Computed values

Mg2SrP2 in I4/mmm, on the lattice of BaMg2P2 by B3PW91 => computed minimum direct energy gap 2.498 eV
Mg5Be2S4Se3 in R3m by MS1 => computed energy band gap 3.58 eV
Na2SiSe3 in Cmc21 by PBEsol => polycrystalline shear wave velocity 1.635 km/s, Debye characteristic temperature from elastic data 181.3 K
Al3VZr2 in R-3m, spins alternating (10-10) planes by PBEsol => V/N 17.3 Å^3/atom
RbCrS2O8 in P-3 by CHGNet 0.3.0 (machine-learned potential) => shear modulus (VRH average) 18.11 GPa, Young's modulus (Voigt–Reuss–Hill average) 43.05 GPa, elastic stiffness coefficient c11 53.08 GPa, elastic stiffness coefficient c12 7.45 GPa, elastic stiffness coefficient c13 14.54 GPa, elastic stiffness coefficient c33 31.32 GPa
Mn3Si in Pm-3n by PBEsol => a 4.395 angstrom, density ρ 7.548 g/cm^3, mean nearest-neighbour distance 2.262 angstrom, shortest Mn nearest-neighbour distance 2.197 angstrom, longest Mn–X distance (X = first-shell neighbor) 2.691 angstrom; vs experiment: Mn3Si (low temperature form, Fm-3m): density 6.71 g/cm³ (pycnometry)
InMn4Ti in F-43m by HSE06 (remark: doubtful) => computed energy band gap 0.00 eV
AgCs2Fr3SbP in R3m by PBEsol => E_f -0.28 eV/atom
BiCaPO6 in P312 by revTPSS => hole effective mass m_h* harmonically averaged over directions 4.098 m_0
CrPdO4 in Cmmm, spins 120° spiral by PBEsol => a 6.256 angstrom, cell parameter along the b axis 6.325 angstrom, unit-cell parameter c 2.996 angstrom, density ρ 6.232 g/cm^3, mean nearest-neighbour distance 1.879 angstrom
CuAg7 in R-3m, -1% biaxial strain in the (0001) plane by r2SCAN => a 2.856 angstrom, unit-cell parameter c 55.95 angstrom, density ρ 10.32 g/cm^3, mean nearest-neighbour distance 2.792 angstrom, shortest Cu nearest-neighbour distance 2.687 angstrom, longest Cu–X distance (X = first-shell neighbor) 2.856 angstrom
ilmenite SnCdO3, -2% uniaxial strain along [11-20] by PBEsol => total energy per atom referenced to zero strain 2.655 meV per atom, uniaxial stress σ (positive in tension) -3.186 GPa
V2Ru3Ir3 in R-3m by r²SCAN+SOC => D(E) averaged from about 0.2 eV below to about 0.2 eV above E_F 0.762 states/eV per atom
NiAgPd2Al2 in P3m1 by HSE06 => D(E) averaged from about 0.2 eV below to about 0.2 eV above E_F 0.320 states/eV per atom
TlLi2AsS4 in I-42m by PET-OMat-S (machine-learned potential) => E_f -0.65 eV/atom
Rh8Ge in I4/mmm by PET-OMat-S (machine-learned potential) => V/N 14.1 Å^3/atom